DFT results

Compound, Space group, Method, Remark, Net moment [μB per atom]
LiMgAl2SbTe3, No. 8, r2SCAN+rVV10, -, 0.00
Zn4TiMo3O12, No. 8, r²SCAN, -, 0.00
SnTaS3, No. 1, r2SCAN+rVV10, -, 0.00
KIr6GeAs3, No. 187, r²SCAN, -, 0.00
Ac3SiN4F, No. 140, r²SCAN, -, 0.00
GdAg8CuHg14B8Se32, P-4, r2SCAN+rVV10, the magnetic order is undecided, 0.11
K4Ba4Pt15, No. 160, r²SCAN, -, 0.00
Li9RhPt6Al20, No. 12, BEEF-vdW, -, 0.00